| crystal | symmetry | case | method | remark | result |
|---|---|---|---|---|---|
| HfZrV2O8 | P422 | - | DFT-PBEsol | - | density of states within about 0.4 eV of the Fermi level 0.297 states/eV per atom; spin polarisation near the Fermi level 96.66 %; largest spin moment on one atom 0.950 μB |
| MgZnSn2O6 | R3 | +0.75% biaxial strain in the (0001) plane | MACE-MPA-0 (machine-learned potential) | - | volume 11.9 Å³ per atom |
| TaNbC2 | P-6 | on the lattice of TaNbN2 | PET-MAD-S 1.6 (machine-learned potential) | without LO-TO splitting | highest zone-center phonon 826 cm⁻¹ |
| GeC | P3m1 | -4.5% equibiaxial strain in (0001), other strain components zero | DFT-PBEsol | - | lowest optical phonon at the zone centre (negative if imaginary) 56.75 cm⁻¹; mean electronic relative permittivity 7.645; long-wavelength refractive index (mean over directions) 2.765; birefringence (extraordinary less ordinary index) 0.140 |